DFT results

With hybrid DFT (HSE06), we obtain for NaMgBiO4 [#82] (at 20 GPa) a calculated Eg of 2.03 eV.
With hybrid DFT (HSE06), we obtain for K2AgPO4 [#121] a calculated Eg of 3.26 eV.
With hybrid DFT (HSE06), we obtain for CdZn5S6 [R3m] a calculated Eg of 2.77 eV.
Calculations on Ta3AlC [#63] (on the lattice of Ta3GaC) with hybrid DFT (HSE06) yield a calculated Eg of 0.00 eV.
With SOGGA, we obtain for TiSiC2 [#160] (+0.5% uniaxial strain along [0001]) a calculated Eg of 1.19 eV.
With hybrid DFT (HSE06), we obtain for GaAl2BP4 [P3m1] a calculated Eg of 1.55 eV.
Calculations on In2Al2AsSb3 [#160] with DFT-PBEsol yield a calculated Eg of 0.00 eV.
Calculations on Al5P2As2Bi [R3m] with hybrid DFT (HSE06) (remark: doubtful) yield a calculated Eg of 0.29 eV.
With OFR2, we obtain for MoRuHg [#107] (on the lattice of MoRuAu) a calculated Eg of 0.00 eV.
Calculations on Ca3ZnO4 [#139] with DD-PBE0 yield a calculated Eg of 4.97 eV.
Calculations on zirconium(IV) molybdate [#15] (-1.5% uniaxial strain along [001]) with optB88-vdW yield a calculated Eg of 2.94 eV.
With hybrid DFT (HSE06), we obtain for LaAgAlSi2 [#107] a calculated Eg of 0.00 eV.
With HISS, we obtain for RbCdClBr2 [#11] (-1.5% biaxial strain in the (001) plane) a calculated Eg of 4.82 eV.
Calculations on Mg2Cd2Se3S [#44] with hybrid DFT (HSE06) yield a calculated Eg of 1.10 eV.
With DD-RSH-CAM, we obtain for Cs2KCo3Se6 [#12] a calculated Eg of 2.01 eV.
Calculations on Al4NP2Sb [#115] with hybrid DFT (HSE06) yield a calculated Eg of 0.80 eV.
Calculations on Ta2W2Ru [C2/m] with hybrid DFT (HSE06) yield a calculated Eg of 0.00 eV.
With HSE12s+SOC, we obtain for La4Pb3GeO4 [#107] (on the lattice of La4SnPb3O4) a calculated Eg of 0.00 eV.
Calculations on CaAl2C2 [#164] (-3.6% biaxial strain in the (0001) plane, other dimensions held) with rSCAN yield a calculated Eg of 1.05 eV.
Calculations on Zn4SSe2Te [Pmm2] (+1.2% shear strain between [100] and [010]) with hybrid DFT (HSE06) yield a calculated Eg of 2.01 eV.
With DFT-PBEsol, we obtain for zinc-blende GaAs [F-43m] a calculated Eg of 0.42 eV. In the lab, it shows a band gap of 1.4 eV (300 K).
With HISS, we obtain for NbPtAl2 [#123] a calculated Eg of 0.00 eV.
Calculations on Sr2LaSbO6 [C2/m] with evGW0@r2SCAN yield a calculated Eg of 5.92 eV.
Calculations on LuCuO2 [#166] with DFT-PBEsol yield a calculated Eg of 2.45 eV.